First-principles data

Compound  Symmetry  Method  Result
Au2La5Sb  I4/mcm  DFT (r2SCAN)  principal component of the electric field gradient at the antimony site -6.17 ×10²¹ V/m²; ηQ(Sb) 0.00; Sb quadrupolar coupling constant CQ (absolute value) 81.0 MHz; highest-frequency Sb NQR line 24.3 MHz
Ni3Pt3Sn2  Pmmm  DFT (r2SCAN)  principal component of the electric field gradient at the tin site -1.12 ×10²¹ V/m²; ηQ(Sn) 0.97
Y4Pd12Cu  Im-3m  DFT (r2SCAN)  principal component of the electric field gradient at the yttrium site 0.55 ×10²¹ V/m²; ηQ(Y) 0.00; principal component of the electric field gradient at the copper site 0.00 ×10²¹ V/m²
Y6C2OS3  C2/m  DFT (r2SCAN)  principal component of the electric field gradient at the carbon site 0.15 ×10²¹ V/m²; ηQ(C) 0.03; principal component of the electric field gradient at the oxygen site 0.07 ×10²¹ V/m²; ηQ(O) 0.51; O quadrupolar coupling constant CQ (absolute value) 0.046 MHz; highest-frequency O NQR line 0.013 MHz
NaBCl4  I-42m  DFT (r2SCAN)  principal component of the electric field gradient at the sodium site -0.34 ×10²¹ V/m²; ηQ(Na) 0.00; Na quadrupolar coupling constant CQ (absolute value) 0.865 MHz; highest-frequency Na NQR line 0.432 MHz; principal component of the electric field gradient at the boron site 0.014 ×10²¹ V/m²; ηQ(B) 0.00
Pb2SbBr  R-3m  r²SCAN+rVV10  principal component of the electric field gradient at the bromine site 1.72 ×10²¹ V/m²; ηQ(Br) 0.00; Br quadrupolar coupling constant CQ (absolute value) 12.8 MHz; highest-frequency Br NQR line 6.40 MHz
Ga4HfSc3  Pmma  DFT (r2SCAN)  principal component of the electric field gradient at the hafnium site 6.28 ×10²¹ V/m²; ηQ(Hf) 0.55; Hf quadrupolar coupling constant CQ (absolute value) 512 MHz; highest-frequency Hf NQR line 106 MHz
Ba2SrPd4Bi3  P-4m2  r²SCAN+rVV10  principal component of the electric field gradient at the barium site -4.07 ×10²¹ V/m²; ηQ(Ba) 0.88; Ba quadrupolar coupling constant CQ (absolute value) 23.2 MHz; highest-frequency Ba NQR line 13.0 MHz; principal component of the electric field gradient at the strontium site 9.36 ×10²¹ V/m²; ηQ(Sr) 0.00
V2MnRb2O7  P4_2/mnm  r²SCAN+U  principal component of the electric field gradient at the manganese site 3.39 ×10²¹ V/m²; ηQ(Mn) 0.00; Mn quadrupolar coupling constant CQ (absolute value) 27.1 MHz; highest-frequency Mn NQR line 8.12 MHz; principal component of the electric field gradient at the vanadium site 3.53 ×10²¹ V/m²; ηQ(V) 0.45
C28H12F4I2N2  P-1  r²SCAN+rVV10  principal component of the electric field gradient at the nitrogen site -8.85 ×10²¹ V/m²; ηQ(N) 0.28; N quadrupolar coupling constant CQ (absolute value) 4.37 MHz; highest-frequency N NQR line 3.58 MHz; principal component of the electric field gradient at the iodine site 132 ×10²¹ V/m²; ηQ(I) 0.05
NiCr  P4/mmm  DFT (r2SCAN)  principal component of the electric field gradient at the chromium site -1.31 ×10²¹ V/m²; ηQ(Cr) 0.00; Cr quadrupolar coupling constant CQ (absolute value) 4.74 MHz; highest-frequency Cr NQR line 2.37 MHz; principal component of the electric field gradient at the nickel site -0.79 ×10²¹ V/m²; ηQ(Ni) 0.09
Na4ZnP6O18·6H2O  P-1  DFT (r2SCAN)  principal component of the electric field gradient at the zinc site 1.85 ×10²¹ V/m²; ηQ(Zn) 0.49; Zn quadrupolar coupling constant CQ (absolute value) 5.46 MHz; highest-frequency Zn NQR line 1.57 MHz